First-principles data

α-cristobalite SiO2(101) with 4.9 single silanols per nm², band of the bend of OH bonded to Hf and Si (mixed with the bend of OH bonded to Si; motion of the slab's own bonds; the higher in wavenumber of 2 such; 2 modes per cell) at the reacting site before the step Hf-O-H* + HfCl4 → Hf-O-HfCl3* + HCl (earlier: HfCl4 binds at O-H and loses Cl as HCl, then H2O replaces the grafted group's Cl with OH, releasing HCl (three times)), 1.6 nm² cell by r2SCAN+rVV10 -> participation of the named motion in the band 40 %